formula  space group  functional  enthalpy of formation [eV atom⁻¹]
monoclinic In$_{3}$MoBr$_{5}$ (indium molybdenum bromide)  C2/m, no. 12  r²SCAN+U  -0.70
hexagonal DyHTe  P$\bar{6}$m2, no. 187  DFT (PBE)  -1.15